First-principles data

[PET-MAD-S 1.6 (machine-learned potential)] Sn3Si5 (P-43m): bulk modulus = 65 GPa